| compound | symmetry | system | method | remark | result |
|---|---|---|---|---|---|
| diamond cubic Si | Fd-3m | Au on Si's site next to Sb on Si's site, charge -1, spin 1/2, about Cs symmetry, nucleus: Si with 3 Si at 2.32 to 2.37 Å and 1 Au at 2.37 Å, 2.37 Å from the atom with the most spin, mean of 2 alike | HSE06 | - | net spin on the atom (in its Voronoi cell) 0.186 electrons; net s spin on the atom (in its PAW sphere) 0.013 electrons; net p spin on the atom (in its PAW sphere) 0.068 electrons; net d spin on the atom (in its PAW sphere) 0.001 electrons |
| clean Co(0001) | - | ordered monolayer of the carboxylic acid C19H38O2 (R-COOH → RCOO* + ½ H2, R = octadecyl), 4.76 molecules per nm², 1 per cell | BEEF-vdW on rev-vdW-DF2 geometries | not checked against measurements | reaction energy per molecule (from the uncoated surface and the gas, negative if favourable) -1.87 eV; work function of the uncoated surface 5.14 eV |
| H_i defect in amorphous In-Sn-Zn oxide, cation ratio In:Sn:Zn = 3:1:2 | - | 145-atom sample no. 2 | r2SCAN | a learned potential made the glass; not checked against measurements | mean energy over all O sites, relative to the most stable form found (charge +1) 0.74 eV; standard deviation of the energy over all O sites (charge +1) 0.37 eV |
| α-cristobalite SiO2(101) with 4.9 single silanols per nm² | - | reaction O-Al(NMe2)2* + NH3 → O-Al(NH2)(NMe2)* + HNMe2 (co-reactant's ligand exchange; following O-H* + Al(NMe2)3 → O-Al(NMe2)2* + HNMe2; the grafted Al is bonded to one O and one OH of the surface), 1.63 nm² cell | HSE06-D3(BJ)//r2SCAN+rVV10 | the saddle covers only a later part of the step | calculated gap of the thin slab with its surface states (at the transition state) 4.36 eV |
| Sr-doped polar orthorhombic Hf0.5Zr0.5O2 (Pca2₁) with Sr on 3.12% of cation sites and charge-compensating vacancies on 1.56% of O sites | - | (001) film at -2% biaxial strain, one quasi-random Zr16Hf15SrO63 cell, lowest unconstrained path found for polarization reversal in 32 formula units | r2SCAN | not checked against measurements | switching barrier 29.4 meV per formula unit |
| Ir (iridium) | Fm-3m, no. 225 | solute Ru on the (111) surface, unreconstructed, with the B step (close-packed, with a triangular microfacet), on the vicinal (332) surface with terraces 12.5 Å wide, one Ru per 8.1 Å of step, with Ru in place of a top-layer Ir atom at the step's foot | PBEsol | - | height above the unrelaxed step edge -2.17 Å; offset from the unrelaxed step edge towards the lower terrace 0.82 Å; shortest Ru-Ir distance 2.63 Å |
| the aqueous cleavage of the Si-Si bond of Si(SiH3)F2-SiH3 (a cluster model of silicon) by HF2⁻ | - | 4 further explicit waters, etchant at 1 mol/L, associative path | ωB97M-V/SMD//B3LYP-D4 | this method missed its lab check | electronic energy of the fourth transition state relative to the separated reactants (2 H transfers) -33.3 kJ/mol; electronic energy of the product complex relative to the separated reactants -196.1 kJ/mol |
| Pd2Si (palladium silicide) | P-62m, no. 189 | vacancy-assisted lanthanum migration, on Pd's site, paired with a vacancy of Pd | r2SCAN | not checked against measurements; the host rearranges differently round the pair and the lone vacancy | solute-vacancy binding energy (positive if they attract) 0.66 eV |
| amorphous oxide of In and Ga in the atomic ratio 1:2 | - | Ga atom (neighbours O at 1.83, 1.85, 1.89 and 1.91 Å; nearest metal Ga at 3.04 Å; 3.76 Å from the defect) at an O vacancy (charge +2; the missing O was bonded to 1 In and 2 Ga; nearest metals In at 2.1 Å, Ga at 2.2 Å, Ga at 2.4 Å, Ga at 3.0 Å and Ga at 3.7 Å) | LAK ΔSCF on r2SCAN geometries | not checked against measurements; a learned potential made the glass; includes a lasting rearrangement of the glass; without the cell's charged background, about 0.2 eV higher per unit of positive charge | core-level Ga 2p binding-energy shift (relative to its element's mean in the defect-free film) 0.51 eV |
| single nickel atom on the (110) face of silver | - | - | transition-state theory on RPBE with r2SCAN+rVV10's prefactor | the same calculation in r2SCAN+rVV10 missed its lab check on barriers; the adatom is metastable, as it's lower once it enters or rearranges the surface | rate per path of hopping in the easiest direction (25 °C) 3e+07 s⁻¹; rate per path of hopping in the easiest direction (100 °C) 2.9e+08 s⁻¹; rate per path of hopping in the easiest direction (250 °C) 3.9e+09 s⁻¹; rate per path of hopping in the easiest direction (400 °C) 1.7e+10 s⁻¹ |
| amorphous In-Ga oxide (In:Ga = 1:5) | - | O atom (neighbours Ga at 1.89 Å (which has 4 O), Ga at 1.92 Å (4 O), Ga at 1.96 Å (4 O); H at 2.20 Å; 1.86 Å from the defect) at an O vacancy holding one H (charge +1; as H on metal; the missing O was bonded to 3 Ga; nearest metals Ga at 1.8 Å, Ga at 1.9 Å, Ga at 2.2 Å, Ga at 3.6 Å and Ga at 3.8 Å) | HSE06 ΔSCF on r2SCAN geometries | not checked against measurements; a learned potential made the glass; without the cell's charged background, about 0.2 eV higher per unit of positive charge | core-level O 1s binding-energy shift (relative to its element's mean in the defect-free film) 0.28 eV |
| second intermediate in the aqueous cleavage of the Si-O bond of Si(OH)F2-OH by HF2⁻ | - | 3 further explicit waters, etchant at 1 mol/L, associative path; at this point: adduct | B3LYP-D4/C-PCM | - | Si-O distance (bond to the leaving group) 1.628 Å |